formula & space group & system & theory & remark & result \\
\hline
aqueous cleavage of the Si-O bond of Si(CH3)3-OSi(OH)3 (a cluster model of a silylated oxide or low-k film) by water (helped by NH3) & - & with 3 extra water molecules treated explicitly, 1 mol L⁻¹ etchant, direct pathway involving no adduct & r2SCAN-D4/SMD//B3LYP-D4 & this method missed its lab check & Gibbs energy of the reactant complex relative to the separated reactants (25 °C) 1.7 kJ/mol; Gibbs energy of the transition state relative to the separated reactants (Si-O forms, Si-O breaks and H transfer, 25 °C) 82.2 kJ/mol; Gibbs energy of the product complex relative to the separated reactants (25 °C) 11.8 kJ/mol \\
amorphous InGaZnO4 of low density (5.53 g/cm³) & - & O atom (bonded to 1 Ga and 2 Zn; 3.66 Å from the defect) at an O vacancy (charge +2; the missing O was bonded to 1 In and 2 Ga; nearest metals In at 2.1 Å, Ga at 2.6 Å, Ga at 2.6 Å, In at 3.3 Å and Zn at 3.4 Å) & HSE06 on r2SCAN geometries & such values missed their lab check; a learned potential made the glass & quadrupole coupling C_Q of ¹⁷O 4.32 MHz \\
otherwise H-terminated 4H-SiC(000$\bar{1}$) with bilayer steps & - & reaction CH3Cl(g) → CH3* + Cl* (dissociative adsorption; CH3 goes to the Si atom and Cl to the C atom) at an atom of a step's edge and the lower terrace's nearest (bare Si and bare C), periodic surface cell, 2.62 nm² & r2SCAN+rVV10 & this method missed its lab check on barriers; a lower path may exist & activation barrier (from the adsorbed state) 0.62 eV; transition-state energy (relative to the separated reactants) -0.06 eV; reverse barrier 2.52 eV \\
bare (100) face of TiN & - & reaction [C2H6N]* + Ru(chd)(CO)3 → [C2H6N]Ru(chd)(CO)2* + CO (Ru(chd)(CO)3 = tricarbonyl(1,3-cyclohexadiene)ruthenium) at a full inhibitor layer of bis(dimethylamino)dimethylsilane (bound by SiMe2(NMe2)2 → SiC4H12N* + C2H6N*; 1.1 per nm²), less one molecule per cell,, at a gas pressure of 10 Pa, in a 1.78 nm² simulation cell & transition-state theory on optB88-vdW//r2SCAN+rVV10 & not checked against measurements; from a constrained structure, not a true saddle; with estimated vibrations & log10 of the net rate per site in s⁻¹, ignoring competing reactions (150 °C) -14.6; log10 of the net rate per site in s⁻¹, ignoring competing reactions (250 °C) -12.2; log10 of the net rate per site in s⁻¹, ignoring competing reactions (350 °C) -10.6 \\
a-In-Zn-O (cation ratio In:Zn = 5:1) & - & In atom (bonded to 5 O at 2.07 to 2.38 Å), defect-free quenched configuration #1 & DFT (r2SCAN) & such values missed their lab check, which had only other elements; a learned potential made the glass & quadrupole coupling C_Q of ¹¹⁵In -231 MHz; field-gradient asymmetry η 0.61 \\
quartz (silicon dioxide) & #154 & interstitial Na atom (Na$_\text{i}$) & hybrid DFT (HSE06) & - & distance from the Na atom to its nearest neighbour, O (charge +1) 2.18 Å; distance from the Na atom to its nearest neighbour, O (charge 0) 2.15 Å \\
ruthenium incorporated at one Si lattice site 0.4 Å beneath the ZrSi$_{2}$(021) surface (Si-terminated) & - & axes c < a < b, Ru relaxes off the site & rev-vdW-DF2 & - & height of Ru above the clean surface's top atoms -2.22 Å; displacement of Ru from the lattice site 1.81 Å; distance from Ru to the nearest Si 2.27 Å; Bader charge of Ru -1.67 e; largest displacement of a host atom 0.36 Å \\
the gas-phase dissociation C5Me5H → C10H15 (SMILES [CH2]C1=C(C)C(C)C(C)=C1C) + H & - & parent molecule: pentamethylcyclopentadiene & B2GP-PLYP-D3(BJ)//ωB97X-D3(BJ) & not checked against measurements & bond dissociation energy at 0 K 3.61 eV \\
amorphous indium gallium zinc oxide with an atomic ratio of In:Ga:Zn = 2:2:1 & - & 28 In atoms, defect-free quenched configuration #1 & DFT (r2SCAN) & not checked against measurements; a learned potential made the glass & mean initial-state In 1s binding-energy shift (of the 12 bonded to 5 O, relative to the mean of all) -0.01 eV; mean initial-state In 1s binding-energy shift (of the 15 bonded to 6 O, relative to the mean of all) -0.01 eV \\
Si(100) (2×1) reconstructed surface with every dimer atom capped by one Cl & - & reaction SiH3Me → SiH2Me* + H* (opening one of the surface's Si-Si bonds; SiH3Me = methylsilane), at a gas pressure of 10 Pa, in a 1.18 nm² simulation cell & transition-state theory on optB88-vdW//r2SCAN+rVV10 & r2SCAN+rVV10 missed its lab check on sticking probabilities; a higher saddle may lie on the way; with estimated vibrations & log10 of the rate constant of the reaction from the adsorbed state in s⁻¹ (250 °C) -9.6 \\
amorphous In-Ga-Zn oxide (In:Ga:Zn = 3:1:2) & - & Zn atom (bonded to 4 O; 3.45 Å from the defect) at interstitial H (charge -1; as a hydroxyl; nearest metals Zn at 2.2 Å, In at 2.5 Å, In at 2.7 Å, Ga at 3.3 Å and Ga at 3.3 Å) & LAK on r2SCAN geometries & such values missed their lab check; a learned potential made the glass; the structure isn't a minimum in HSE06; it may ionize in a larger cell; metals trap two of the electrons, and in HSE06 such forms are almost never as stable as charge +1; includes a lasting rearrangement of the glass; the sign means little, as η is near 1 & quadrupole coupling C_Q of ⁶⁷Zn 23.7 MHz \\
Cu & Fm-3m & C-F pair (interstitial C and F on Cu's site), 108-site supercell, 3.44 Å apart, sharing no host neighbours, C beside 6 Cu & DFT (r2SCAN) & - & change in the relaxation volume on pairing 0.0 Å³; largest displacement of a host atom 0.15 Å; Bader charge of C -0.95 e; shortest C-Cu distance 1.89 Å; Bader charge of F -0.75 e; shortest F-Cu distance 2.22 Å \\
an isolated pair of neutral B and Ar atoms & - & lowest electronic state found, relative to the separate atoms & scalar-relativistic Hartree-Fock & not checked against measurements & interaction energy (0.3 Å apart) 969.4 eV; interaction energy (0.35 Å apart) 675.7 eV; interaction energy (0.4 Å apart) 486.2 eV; interaction energy (0.45 Å apart) 361.3 eV; interaction energy (0.5 Å apart) 277.0 eV; interaction energy (0.6 Å apart) 175.6 eV \\
Pd/Si-terminated Fe2P-type Pd2Si(10-10) with a flat, clean surface & - & (1×1) surface cell & DFT (r2SCAN) & - & relaxation of the top interlayer spacing (negative if it contracts) -6.7 % \\
anatase TiO2 with 1 Ca for Ti and 1 O vacancy in 16 formula units & - & lowest arrangement found, stress-free, space group Pm & r2SCAN+rVV10 & not checked against measurements; functionals give different space groups & share of O in the valence band edge 0.94; share of Ti in the valence band edge 0.06; share of Ti in the conduction band edge 0.97 \\
Cu(hfac)2 adsorbed on Al-terminated θ-CuAl2(001) precovered with 15.9 Al per nm² & - & 1.83 nm² cell, hfac: hexafluoroacetylacetonate & rev-vdW-DF2 & this method missed its lab check on clean surfaces; it may split as it lands; it binds differently on the clean surface & change in adsorption energy from the clean surface (positive if weaker) 1.54 eV \\